DFT results

tetragonal ZrRh5Si (space group #123), substitutional Pd impurity at the Rh site (11-fold site), 1 out of 20 by HSE06 -> density of states within about 0.4 eV of the Fermi level 0.535 states/eV per atom
monoclinic Mg2YGa4 (space group #15) by PBEsol -> volume 19.4 Å³ per atom
W2IrPt (space group P4/mmm) by r2SCAN -> density of states within about 0.4 eV of the Fermi level 0.601 states/eV per atom
orthorhombic Zr2TiN (space group #71) by r2SCAN -> lattice constant a 3.327 Å, lattice constant b 4.083 Å, lattice constant c 9.967 Å
tetragonal SrPtNiGa2 (space group #129), neutral Ni vacancy, periodic cell with 30 atoms by r2SCAN -> density of states within about 0.4 eV of the Fermi level 0.479 states/eV per atom
WSi3O8 (space group Immm) by WC (remark: doubtful: it includes the strain energy of another functional's geometry) -> energy of mixing from SiO2 and WO2 in the P42/mnm structure 185.3 meV/atom
hexagonal BaGa3 (space group #194) by HSE06 (remark: doubtful: it includes the strain energy of another functional's geometry) -> formation energy -0.40 eV per atom
trigonal CoAs2O6 (space group #162), (10-11)-oriented surface, 9.1 Å thick by r2SCAN (remark: not the ground state) -> ionization potential 6.71 eV